Calculated properties

Q: What does PBE+D3(BJ) give for trigonal Sb$_6$TeSe$_5$ in P3m1, No. 156?
A: The volume is 27.5 Å3/atom.